DFT results

Cu2 Ni1 Sn4 (C2/m), +1% uniaxial strain parallel to [001] / r2SCAN+rVV10 / mean atomic volume: 18.7 A^3/atom
As1 Fe4 Sb1 (Imma) / HSE06 / D(E) averaged from about 0.4 eV below to about 0.4 eV above E_F: 0.333 states/eV per atom / spin polarisation of the electronic states near the Fermi level: -24.19 % / maximum local spin moment: 3.239 μ_B / mixing energy relative to Fe2As and Fe2Sb in the P4/nmm structure: 31.27 meV/atom